Within DFT-r2SCAN, WV₂HfN₄ [Pmm2, #25] is found to have a formation energy of -1.12 eV/atom.